r²SCAN+rVV10 gives Ta3 supported on trimethylsilylated α-cristobalite SiO2(101) with OSiMe3 and OH surface densities of 2.4 and 2.4 nm⁻², respectively (lowest-energy 3D or upright configuration) (remark: an atom lies within the surface) a smallest Ta-Ta separation within the cluster of 2.45 angstrom, a min. distance to a surface hydrogen atom of 1.95 angstrom, a net Bader charge of the cluster of 1.25 e, a cluster-projected net spin moment, Hirshfeld scheme of 0.9 Bohr magnetons and an adhesion energy from a single-point free-cluster reference at the supported geometry (positive if bound) of 2.58 eV.

r²SCAN+rVV10 gives Ta_3 on clean C54 TiSi2(001) (most stable structure found, including reactions with the surface) (remark: may include a change of the surface itself; it reacts with the surface, and a lower structure may well be missing; the thin slab distorts; the surface is metastable, as it has a lower form) a smallest Ta-Ta separation within the cluster of 2.74 angstrom, a min. distance to a surface silicon atom of 2.43 angstrom, a net Bader charge of the cluster of 1.99 e, a cluster-projected net spin moment, Hirshfeld scheme of 0.0 Bohr magnetons and an adhesion energy from a single-point free-cluster reference at the supported geometry (positive if bound) of 18.96 eV.